The (010) facet of Pd₄Au₃ in Immm, No. 71 (d_slab = 7.9 Å) was studied in HISS, where its calculated bandgap energy equals 0.00 eV.